DFT results

formula	symmetry	case	method	relative increase in electron-phonon resistivity with temperature at 300 K in r²SCAN (spin-orbit correction included, if any) [% per K]
ordered Hf0.25Zr0.75N	#221	spin-orbit: if heavy	Ziman's formula (on r2SCAN's electron-phonon coupling, with PBEsol's spin-orbit correction)	0.417
K5Na2Ca2Te3	#164	spin-orbit: if heavy	Ziman's formula (on r2SCAN's electron-phonon coupling, with PBEsol's spin-orbit correction)	0.340